{"formula": "GaBNP", "sg": "P-6m2", "case": "(0001) biaxial strain, ε∥ = +1%, ε⊥ = 0", "xc": "LDA", "hole effective mass mh* harmonically averaged over directions [m0]": 0.221, "strain-induced change in total energy [meV/atom]": 4.931, "average in-plane stress (tensile positive) [GPa]": 5.614}